crystal  functional  remark  desorption rate constant at 200 °C, log10(k/s⁻¹)  desorption rate constant at 300 °C, log10(k/s⁻¹)  desorption rate constant at 400 °C, log10(k/s⁻¹)
Ir(C2H4)2Cp adsorbed on Si-terminated IrSi(011) (axes b < a < c)  detailed balance with unit sticking on optB88-vdW//rev-vdW-DF2  the same calculation in rev-vdW-DF2 missed its lab check on binding energies; an adsorbed state has a lower form, perhaps behind a barrier  6.5  8.5  9.9